DFT results

When BiTlOSe (C2/m, No. 12) is calculated with r2SCAN meta-GGA (remark: doubtful: it includes the strain energy of another functional's geometry), the E_form is -0.65 eV/atom. When TlInNSb (P3m1, No. 156) is calculated with DFT (PBEsol), the E_form is 0.24 eV/atom. When Mg2Hg3SeTe4 (Imm2) is calculated with PET-MAD-S 1.6 (machine-learned potential), the E_form is -0.56 eV/atom. We ran DFT (PBEsol) on tungsten triselenide (P21/c, No. 14) and found that its mean radius of the first coordination shell around the selenium site is 2.457 Å. When NiCoMoSi6 (I4mm, No. 107) ((001) plane strained biaxially by +1.5%) is calculated with DFT (PBE), the volume per atom is 14.2 Å³/atom. We ran DFT (PBE) on orthorhombic chromium monoboride and found that its D(E) averaged from about 0.2 eV below to about 0.2 eV above EF is 0.661 states/eV per atom and its mean Fermi speed is 3.403 10⁵ m/s. When beta-cobalt aluminide is calculated with DFT (PBE), the D(E) averaged from about 0.2 eV below to about 0.2 eV above EF is 0.415 states/eV per atom and the maximum site-projected spin moment is 0.000 μB. When InS (orthorhombic, Pnnm) is measured, the electron mass is 0.4 m_e. We ran r²SCAN+rVV10 on InS (C2/m) and found that its electron band mass is 0.31 m₀.